With r²SCAN+rVV10//rev-vdW-DF2, we obtain for an adlayer of CH on Si-terminated HfSi(210) (axes b < c < a) (1.07 nm² cell) (remark: not checked against measurements) a mean reaction energy per adsorbate for forming the adlayer from CH₄(g) and H₂(g), at 0.9 nm⁻² of 1.15 eV, a mean reaction energy per adsorbate for forming the adlayer from CH₄(g) and H₂(g), at 3.7 nm⁻² of 1.20 eV, a mean reaction energy per adsorbate for forming the adlayer from CH₄(g) and H₂(g), at 5.6 nm⁻² of 1.31 eV, a mean reaction energy per adsorbate for forming the adlayer from CH₄(g) and H₂(g), at 7.5 nm⁻² of 1.37 eV, a mean reaction energy per adsorbate for forming the adlayer from CH₄(g) and H₂(g), at 8.4 nm⁻² of 1.45 eV and a mean reaction energy per adsorbate for forming the adlayer from CH₄(g) and H₂(g), at 9.4 nm⁻² of 1.54 eV. Calculations on an adlayer of OH on Si-terminated Mo3Si(110) (1.35 nm² cell) with r²SCAN+rVV10//rev-vdW-DF2 (remark: not checked against measurements; lies above a mixture of thinner and denser layers in rev-vdW-DF2) yield a mean reaction energy per adsorbate for forming the adlayer from H₂O(g) and H₂(g), at 3.0 nm⁻² of -0.89 eV and a mean reaction energy per adsorbate for forming the adlayer from H₂O(g) and H₂(g), at 5.9 nm⁻² of -0.90 eV. With optB88-vdW//rev-vdW-DF2, we obtain for an adlayer of MoCp on Mo/Si-terminated tetragonal MoSi2(110) (1.25 nm² cell) (remark: not checked against measurements; lies above a mixture of thinner and denser layers in rev-vdW-DF2) an adsorbate formation energy averaged over the layer, 1.6 nm⁻², with chemical potentials set by Mo(s), CH₄(g) and H₂(g) of 4.74 eV. Calculations on surface-bound CHC on the mixed Ni/Si-terminated (111) plane of NiSi (simulation cell of 1.16 nm² in the surface plane) with r²SCAN+rVV10//rev-vdW-DF2 (remark: not checked against measurements; the surface itself rearranges) yield a mean reaction energy per adsorbate for forming the adlayer from CH₄(g) and H₂(g), at 2.6 nm⁻² of 3.01 eV, a mean reaction energy per adsorbate for forming the adlayer from CH₄(g) and H₂(g), at 4.3 nm⁻² of 3.22 eV, a mean reaction energy per adsorbate for forming the adlayer from CH₄(g) and H₂(g), at 5.2 nm⁻² of 3.34 eV, a mean reaction energy per adsorbate for forming the adlayer from CH₄(g) and H₂(g), at 6.0 nm⁻² of 3.45 eV, a mean reaction energy per adsorbate for forming the adlayer from CH₄(g) and H₂(g), at 6.9 nm⁻² of 3.59 eV and a mean reaction energy per adsorbate for forming the adlayer from CH₄(g) and H₂(g), at 9.5 nm⁻² of 3.93 eV.